Simulation summary

Task: estimate the r²SCAN result for Ca2SnSe2S (Imm2) (+2.25% biaxial strain in the (001) plane, other dimensions held) (remark: without LO-TO splitting).
Answer: ω_max(Γ) 200 cm^-1

Task: estimate the MACE-MPA-0 (machine-learned potential) result for Zr2TiBa3O9 (#164) (remark: without LO-TO splitting).
Answer: ω_max(Γ) 749 cm^-1

Task: estimate the GGA-PBEsol result for ScK2RbCl6 (#148) (+0.5% uniaxial strain along [11-20]) (remark: without LO-TO splitting).
Answer: ω_max(Γ) 282 cm^-1

Task: estimate the PET-OMat-S (machine-learned potential) result for Sn3Ge3Si2 (Pmm2) (remark: without LO-TO splitting).
Answer: ω_max(Γ) 340 cm^-1

Task: estimate the r²SCAN result for GaCoF6 (#148) (remark: without LO-TO splitting).
Answer: ω_max(Γ) 641 cm^-1

Q: What does GGA-PBEsol give for Ir2Mn (#65) (remark: without LO-TO splitting)?
A: The ω_max(Γ) is 227 cm^-1.

Q: What does r²SCAN give for Sn2GeSiO8 (#65) (remark: without LO-TO splitting)?
A: The ω_max(Γ) is 834 cm^-1.

Q: What does r²SCAN give for CoAuS2 (#194) (remark: without LO-TO splitting)?
A: The ω_max(Γ) is 437 cm^-1.